First-principles data

reaction MoO2(acac)2* → MoO2(acac)* + acac* on Mo(321), acac: acetylacetonate
functional: r2SCAN+rVV10//rev-vdW-DF2
remark: this method puts whole depositions too far uphill
reaction energy (each species adsorbed separately): -2.52 eV

Cs5Hg19 (I4/m), r2SCAN structure
functional: r2SCAN + SOC
product ρλ of resistivity and mean free path (constant mean free path, along a): 40.5 ×10⁻¹⁶ Ω m²
product ρλ of resistivity and mean free path (constant mean free path, along c): 81.4 ×10⁻¹⁶ Ω m²
product ρλ of resistivity and mean free path (constant mean free path, from the conductivity's mean over directions): 48.6 ×10⁻¹⁶ Ω m²

substitutional Sb on Si sites at the (114)[11̄0] symmetric tilt grain boundary of C11b-MoSi₂, substituting for Si 3.0 Å from the boundary plane, one solute atom per 0.81 nm²
functional: DFT (r2SCAN)
remark: not checked against measurements
segregation energy from a substitutional site in bulk MoSi2 (negative if bound): -0.24 eV

amorphous 3:1:1 indium-gallium-zinc oxide, In atom (neighbours O at 2.11, 2.13, 2.16, 2.16, 2.17 and 2.33 Å; nearest metal Zn at 3.11 Å; 2.46 Å from the defect) at interstitial H (charge +1; as a hydroxyl; nearest metals In at 2.4 Å, In at 2.5 Å, In at 2.6 Å, Ga at 3.1 Å and In at 3.1 Å)
functional: HSE06 ΔSCF on r2SCAN geometries
remark: not checked against measurements; a learned potential made the glass; without the cell's charged background, about 0.2 eV higher per unit of positive charge
core-level In 3d binding-energy shift (relative to its element's mean in the defect-free film): 0.03 eV

a-InGaZnO₄ cooled at a rate of 270 × 10¹² K/s, O atom (bonded to 3 In and 1 Zn at 1.98 to 2.33 Å), defect-free, quenched sample 1
functional: DFT (r2SCAN)
remark: such values missed their lab check; a learned potential made the glass
quadrupole coupling C_Q of ¹⁷O: 3.72 MHz
field-gradient asymmetry η: 0.43

dissociation of adsorbed SiH₃I into adsorbed SiH₃ and an adsorbed I atom on Si-terminated IrSi(011) (axes b < a < c)
functional: rev-vdW-DF2
remark: this method missed its lab check; the saddle has no imaginary mode on a rigid slab; it probably has a faster way to split; the saddle is mainly another motion than the bond's breaking
activation barrier from the adsorbed reactant: 0.04 eV
energy of the transition state relative to the gas-phase reactant: -0.54 eV

rutile (titanium(IV) oxide), gadolinium at the titanium position
functional: DD-RSH-CAM
remark: this method missed its lab check
highest stable charge: 1 e
lowest stable charge: -1 e

CoAl/Hf₀.₅Zr₀.₅O₂/CoAl capacitor (polar Pca2_1 (001) film, (110) electrodes, short-circuited), 8 cation planes thick, ordered alloy, CsCl-type CoAl strained to fit the film, abrupt single-domain model, polarization counted from cubic fluorite
functional: r2SCAN+rVV10
remark: not checked against measurements
lower principal strain of the electrode to fit the film (positive if tensile): -6.9 %
higher principal strain of the electrode to fit the film (positive if tensile): -5.2 %